First-principles data

We ran DFT (LDA) on tetragonal P42/nmc Hf₀.₅Zr₀.₅O₂ with Gd substituting 6.25% of the cation sites and charge-compensating vacancies on 1.56% of the O sites (coherent with the (111) plane of the polar phase at +1% biaxial strain, in its own most stable orientation, one SQS supercell (Hf₁₅Zr₁₅Gd₂O₆₃)) (remark: not checked against measurements; the tetragonal cell is distorted, and is tetragonal only on average) and found that its smallest pseudocubic lattice constant is 5.064 Å, its intermediate edge length of the pseudocubic cell is 5.070 Å and its longest edge of the pseudocubic cell is 5.138 Å.

When the reaction Ir(acac)(CO)2* → Ir(acac)(CO)* + CO* on Ir(211) (acac: acetylacetonate) is calculated with rev-vdW-DF2 (remark: this method missed its lab check), the activation barrier relative to the adsorbed reactant is 0.02 eV and the apparent activation barrier, referenced to the gas-phase reactant is -4.34 eV.

We ran RPBE//rev-vdW-DF2 on N2 adsorbed on Rh(111) precovered with 9.9 O per nm² (1.01 nm² cell) (remark: the same calculation in rev-vdW-DF2 missed its lab check on clean surfaces; the search may have missed a lower arrangement of the layer; it binds differently on the clean surface) and found that its change in adsorption energy relative to the clean surface (positive = weaker binding) is 0.27 eV.

When the gas-phase ion-pair formation e⁻ + GeMe2Et → GeMeEt⁺ + CH3⁻ + e⁻ is calculated with CCSD(T)//ωB97X-D3(BJ) (remark: not checked against measurements), the thermochemical reaction threshold ΔE(0 K) is 9.82 eV.

We ran harmonic transition-state theory on RPBE//rev-vdW-DF2 on breakdown of SiHN(CH₃)₂ already adsorbed on Co/Si-terminated CoSi(100) into N(CH₃)₂* and SiH* and found that its 200 °C forward rate constant, log10(k/s⁻¹) is 4.7, its 300 °C forward rate constant, log10(k/s⁻¹) is 6.3, its 400 °C forward rate constant, log10(k/s⁻¹) is 7.3 and its 300 °C reverse rate constant per site at unit coverages, log10(k/s⁻¹) is 6.4.

We ran LC-ωPBE-D3(BJ)/SMD//B3LYP-D4 on the aqueous cleavage of the Si-O bond of SiF3-OSO2OH (a cluster model of SiO2 in sulfuric acid) by F⁻ (3 extra explicit H2O, [etchant] = 1 M, associative pathway) (remark: this method missed its lab check) and found that its relative Gibbs energy of TS4 (Si-O bond breaking, 25 °C, separated reactants set to zero) is -103.2 kJ/mol and its relative free energy of the product complex (PC) at 25 °C, with the sum of the isolated reactants set to zero is -139.1 kJ/mol.

We ran harmonic transition-state theory on rev-vdW-DF2 on the reaction AlI2* → AlI* + I* on Al/Co-terminated CoAl(110) (remark: this method missed its lab check on barriers) and found that its 300 °C reverse rate constant per site at unit coverages, log10(k/s⁻¹) is 9.7.

When gaseous SnMe3(NSi2H6)⁻ (doublet, anion of: (disilylamido)trimethyltin) is calculated with ωB97X-D3(BJ) (remark: the ion is at best metastable), the maximum C–Sn–N valence angle is 164 deg.

When cubic W (space group Im-3m, No. 229) (stretched along [211], otherwise unconstrained) is calculated with RPBE, the tensile Cauchy stress σ at a strain of 1% is 3.65 GPa, the tensile Cauchy stress σ at a strain of 2.5% is 8.54 GPa, the tensile Cauchy stress σ at a strain of 5% is 15.3 GPa, the tensile Cauchy stress σ at a strain of 7.5% is 20.8 GPa, the tensile Cauchy stress σ at a strain of 10% is 24.4 GPa and the tensile Cauchy stress σ at a strain of 12.5% is 26.9 GPa.

We ran B2GP-PLYP-D3(BJ)//ωB97X-D3(BJ) on the dissociation of gaseous Ag(PF₃) into Ag and PF₃ (remark: not checked against measurements) and found that its BDE at 0 K is 0.10 eV.

We ran HSE06-D3(BJ)//r2SCAN+rVV10 on the reaction O-H* + SiMe3(NEt2) → O-SiMe3* + HNEt2 (SiMe3(NEt2) = (diethylamino)trimethylsilane) on amorphous Al₂O₃ with 7.2×10¹⁴ OH/cm² (A = 1.11 nm² per cell) (remark: r2SCAN+rVV10 missed its lab check on barriers; one patch of a glass that a learned potential made; the slab has a lower form) and found that its surface reaction barrier starting from the adsorbed state is 0.98 eV and its E_TS − E(separated reactants) is -0.21 eV.

When the gas-phase reaction Ti(MeCp)Et3 → Ti(MeCp)HEt2 + C2H4 is calculated with transition-state theory on PBE0-D3(BJ) (remark: not checked against measurements), the log10 of the first-order rate coefficient at the high-pressure limit, in s⁻¹, at 200 °C is -3.4, the log10 of the first-order rate coefficient at the high-pressure limit, in s⁻¹, at 300 °C is -0.5 and the log10 of the first-order rate coefficient at the high-pressure limit, in s⁻¹, at 400 °C is 1.5.

We ran r2SCAN+rVV10 on the reaction O-H* + Hf(NMe2)4 → O-Hf(NMe2)3* + HNMe2 (Hf(NMe2)4 = tetrakis(dimethylamido)hafnium) at a full inhibitor layer of bis(dimethylamino)dimethylsilane (bound by SiMe2(NMe2)2 + H* → SiC4H12N* + C2H7N; 3.1 per nm²), less one molecule per cell, on amorphous Ta₂O₅ with 4.7×10¹⁴ OH/cm² (A = 1.27 nm² per cell) (remark: not checked against measurements; one patch of a glass that a learned potential made; the slab has a lower form) and found that its reaction energy before product desorption, relative to the separated reactants is -1.61 eV and its E(separated products) − E(separated reactants) is -1.26 eV.

When an O atom (bonded to 1 Nb at 1.80 Å and 1 Ti at 1.97 Å with an angle of 122°; bonded to the added Nb; 1.9 Å into the monoclinic HfO2(010) from the electrode's outer plane) at Nb on Hf's site (2.9 Å into the monoclinic HfO2(010) from the electrode's outer plane) in a stack of TiN(001)/m-HfO₂(010)/TiN(001) (+3.7 O/nm²) is calculated with PBEsol ΔSCF on r2SCAN geometries (remark: atoms' shifts narrowly missed their lab check; one small model of the interface; the shift's zero is unsure by a few tenths of an eV), the O 1s CLS vs. the average BE 3–5.5 Å from the metal in defect-free m-HfO₂(010) is -0.43 eV, the initial-state term of ΔE_B(O 1s) relative to the mean E_B at 3–5.5 Å from the metal in defect-free monoclinic HfO₂(010) is 0.34 eV and the O 1s ΔBE, final-state part (ref. mean line 3–5.5 Å from the metal in defect-free m-HfO₂(010)) is -0.77 eV.

When an Arᵢ center in 2H-MoS₂ is calculated with r2SCAN+rVV10 with HSE06 band edges (remark: a lower state may be missing), the single stable charge state of the dopant is 0.00 e.

When the reaction Al(acac)(CH3)2* → Al(acac)(CH3)* + CH3* on Mo(111) (acac: acetylacetonate) is calculated with harmonic transition-state theory on optB88-vdW//rev-vdW-DF2 (remark: the same calculation in rev-vdW-DF2 missed its lab check on barriers), the 200 °C forward rate constant, log10(k/s⁻¹) is 7.8, the 300 °C forward rate constant, log10(k/s⁻¹) is 8.8, the 400 °C forward rate constant, log10(k/s⁻¹) is 9.6, the 300 °C reverse rate constant per site at unit coverages, log10(k/s⁻¹) is 3.9 and the log₁₀ of the surface reaction probability per collision from the gas phase at 300 °C is 0.0.

We ran ωB97M-V/C-PCM//B3LYP-D4 on the water-induced splitting of the Si–N linkage of Si(OH)₃-NHSiH₃ (a molecular model of silicon nitride) in aqueous media (microsolvated by 3 additional waters, in pure water, associative channel) (remark: this method missed its lab check) and found that its ΔG(separated reactants → reactant complex) at 25 °C is 14.0 kJ/mol, its Gibbs free energy of the first transition state (Si-O bond formation and 2 H transfers) relative to the separated reactants at 25 °C is 88.2 kJ/mol, its free energy of the adduct intermediate relative to the isolated reactants at 25 °C is 30.4 kJ/mol and its relative free energy of the product complex (PC) at 25 °C, with the sum of the isolated reactants set to zero is -18.3 kJ/mol.

We ran DFT-r2SCAN on an O atom (neighbours Ga at 1.85 Å (which has 4 O), Ga at 1.87 Å (3 O), Zn at 1.99 Å (4 O); 2.69 Å from the defect) at an O vacancy (charge +1; the missing O was bonded to 1 In, 1 Ga and 2 Zn; nearest metals Ga at 1.8 Å, In at 2.1 Å, Zn at 2.3 Å, Zn at 2.5 Å and In at 3.6 Å) in non-crystalline InGaZnO₄ formed by cooling at 270 kelvin per picosecond (remark: a learned potential made the glass; this form is never the stable one in HSE06) and found that its integrated s spin density within the atom's PAW sphere is 0.005 electrons and its l = 1 projected spin population in the atom's PAW augmentation sphere is 0.039 electrons.

We ran ωB97M-V//ωB97X-D3(BJ) on the gas-phase dissociative ionization e⁻ + RhCp(CO)2 → Rh(CO)2 + Cp⁺ + 2 e⁻ (remark: not checked against measurements) and found that its thermochemical reaction threshold ΔE(0 K) is 12.05 eV.

We ran DFT (LDA) on an NbOI2-type monolayer of NbOBr2 (at +4% biaxial strain, uniform polarization reversal at fixed lattice) (remark: not checked against measurements) and found that its switching barrier is 81.47 meV per 8-atom cell.

When one CO molecule in amorphous Si4O5N2 (at one cell's bottleneck, in a ring of 6 Si, 3 N and 3 O atoms, centred 2.05 Å from the nearest atom of the undisturbed glass, closest contact O to O 2.47 Å) is calculated with PBE0-D3(BJ) on r2SCAN+rVV10 geometries (remark: not checked against measurements; a learned potential made the glass; for the intact gas, which may also react with the glass), the permeation energy barrier ΔE_perm (top of the easiest pathway through the glass, with the free gas as zero) is 1.29 eV and the migration barrier from the lowest-energy site to the highest saddle point on the most favorable path through the glass is 1.62 eV.

We ran HSE06 (relaxed in HSE06) on an O vacancy holding two H in amorphous In-Ga-Zn oxide (In:Ga:Zn = 1:3:2) (remark: a learned potential made the glass; not checked against measurements) and found that its SD across sites of the minimum activation barrier for one-step recombination of two metal-bound H into H₂ (charge state 0) is 0.16 eV and its σ over sites of the lowest single-hop ΔE‡ for 2 M–H → M–H + OH at q = 0 is 0.56 eV.

We ran transition-state theory on HSE06-D3(BJ)//r2SCAN+rVV10 on the reaction [C2H3O2]* + HfCp2Cl2 → Cl* + [C2H3O2]Hf(C5H5)2Cl* (HfCp2Cl2 = dichlorobis(cyclopentadienyl)hafnium) at a full inhibitor layer of acetic acid (bound by AcOH + OH* → C2H3O2* + H2O; 6.7 per nm²) on amorphous HfO₂ with 6.7×10¹⁴ OH/cm² (in-plane cell area 1.19 nm², pressure of the gas 10 Pa) (remark: not checked against measurements; a higher saddle may lie on the way; an unconfirmed saddle; one patch of a glass that a learned potential made; with estimated vibrations) and found that its k_B T² d ln k/dT for the reaction from the adsorbed state at 250 °C is 1.34 eV, its log10 of the rate constant from the adsorbed state in s⁻¹ at 250 °C is -1.2 and its log10 of the forward rate per site in s⁻¹ at 250 °C, ignoring the reverse reaction is -6.4.

When the gas-phase reaction BH2(OSiMe3) → BH + SiMe3(OH) is calculated with PBE0-D3(BJ), the imaginary frequency of the transition state (absolute value) is 1370 cm⁻¹, the TS B-H bond distance (cleaving bond) is 1.549 Å, the TS B-O bond distance (cleaving bond) is 1.540 Å and the O···H separation in the TS structure for the nascent bond is 1.053 Å.